DFT results

ωB97X-D3(BJ) predicts that the gas-phase abstraction Rh(Me-amd)(CO)2 + CH3 → Rh(CH3NC(CH2)NCH3)(CO)2 + CH4 (Me-amd: N,N'-dimethylacetamidinate) has a Hirshfeld charge on the Rh in the first product of 0.22 e, a C-H distance (new bond in the second product) of 1.10 Å, a C-H Mayer bond order (new bond in the second product) of 1.00 and a Hirshfeld charge on the C in the second product of -0.17 e.